{"formula": "Ba2Mn2O5", "sg": "Cmcm", "case": "double counting: following, bands: pbesol, kelvin: 600, wavelength: 633", "xc": "PBEsol+DMFT at 600 K with no U on the anions", "remark": "as a metal, which may be false", "paramagnetic band gap in the DMFT optical calculation [eV]": 0.0, "633 nm optical reflectivity within DMFT [%]": 18, "α_DMFT(λ = 633 nm) [per μm]": 11.3, "optical spectral weight ratio SW_DMFT/SW_band (0.5 eV cutoff) [%]": 7, "solar absorptivity of the planar metal surface from dynamical mean-field theory [%]": 80, "DMFT luminous transmittance of a 10 nm thick metallic film [%]": 74}